Calculations on AsNi2GaO6 [R3] with PBEsol+DMFT yield a calculated VBM–CBM gap of 2.4 eV.

With MACE-MPA-0 (machine-learned potential), we obtain for RuPt2CoGe2 [P-6m2] a bulk elastic modulus of 205 GPa.

With HSE06, we obtain for Gd3Se2F4 [I4/mmm] a magnetic moment per atom of 2.4 μB per atom.

Calculations on C7H3ClN2O2 [P-1] (+1.5% biaxial strain in the (001) plane) with r2SCAN+rVV10 yield a reciprocal of the direction-averaged inverse hole effective mass of 3.037 m0, an E_strain of 0.276 meV per atom and a mean in-plane stress (negative in compression) of 0.247 GPa.

Calculations on CsKZn2P2 [P-3m1] with r2SCAN yield an atomic volume of 26 A^3/atom.

Calculations on SnGe5Pb2 [Pmm2] (-1.5% uniaxial strain along [001]) with MACE-MPA-0 (machine-learned potential) yield an atomic volume of 29 A^3/atom.

Calculations on Nb3GaC2 [P63/mmc] with LDA yield a density of states within about 0.4 eV of the Fermi energy of 0.316 states/eV per atom.

Calculations on C16H10ZnN4O2 [P-1] with LAK yield a calculated smallest valence-to-conduction band gap at the same k-point of 2.788 eV.

With r2SCAN, we obtain for Nb4ZrC4 [I4/m] (on the lattice of Hf4ZrC4) a density of states within about 0.2 eV of the Fermi energy of 0.436 states/eV per atom.

Calculations on Bi2AsSeCl [I-4m2] with LDA yield an atomic volume of 27 A^3/atom.

With PBEsol, we obtain for Ru2Ag2Co [R3m] a magnetic moment per atom of 0.3 μB per atom.

Calculations on VMn3Se6 [R-3] (+1.6% biaxial strain in the (0001) plane) with PBEsol+DMFT yield a long-time d-shell moment in the paramagnet (maximum over sites) of 4.148 μ_B and a largest instantaneous d-shell magnetic moment of 4.240 μ_B.

With HSE06, we obtain for In2Ag2Sn3 [I4/mmm] a density of states within about 0.2 eV of the Fermi energy of 0.340 states/eV per atom.

Calculations on cubic Laves phase LaFe2 with r2SCAN+rVV10 yield an atomic volume of 18 A^3/atom.

Calculations on Fe2CoGe [P4/mmm] with rVV10 yield a density of states within about 0.2 eV of the Fermi energy of 0.901 states/eV per atom, an average Fermi velocity of 1.908 10⁵ m/s, a spin polarisation near the Fermi level of -63.17 %, a VRH shear modulus G of 38.68 GPa, a Hill-averaged Young's modulus of 108.3 GPa and a C11 of 205.4 GPa.

With PBEsol, we obtain for RuCo2Ni2Si10 [R3m] a calculated VBM–CBM gap of 0.0 eV.

With PBEsol, we obtain for Fe4Ni5 [I4/m] (at 5 GPa) a density of states within about 0.2 eV of the Fermi energy of 0.981 states/eV per atom, a spin polarisation near the Fermi level of -53.52 % and a highest spin moment of any atom of 2.532 μ_B.

Calculations on Lu2CN2O2 [P63/mmc] with MACE-MPA-0 (machine-learned potential) (remark: doubtful: the cell is unstable against strain in DFT) yield a bulk elastic modulus of 148 GPa.

With PBEsol, we obtain for Cd4SnSe5 [R-3m] (remark: doubtful) a density of states within about 0.2 eV of the Fermi energy of 0.127 states/eV per atom.

Calculations on Ba2SrTa2O8 [R-3m] (on the lattice of Ba2SrV2O8) with evGW0@PBEsol yield a calculated VBM–CBM gap of 6.4 eV.

With AM05, we obtain for Y2ZrP3 [P-3m1] a calculated VBM–CBM gap of 0.0 eV.

Calculations on RbGaHf2O6 [P4/mmm] (+4.5% biaxial strain in the (110) plane, other dimensions held) with r2SCAN yield a mean in-plane stress (negative in compression) of 13.57 GPa.

Calculations on CuAs2O6 [P-1] (-1.6% uniaxial strain along [010]) with r2SCAN+D3(BJ) yield a highest spin moment of any atom of 0.641 μ_B, an E_strain of 1.674 meV per atom and an applied uniaxial stress (σ > 0 for tension) of -2.274 GPa.

Calculations on FeCo3Al4 [P4/mmm] with OFR2 yield a density of states within about 0.2 eV of the Fermi energy of 0.462 states/eV per atom, a spin polarisation near the Fermi level of -35.72 % and a highest spin moment of any atom of 0.364 μ_B.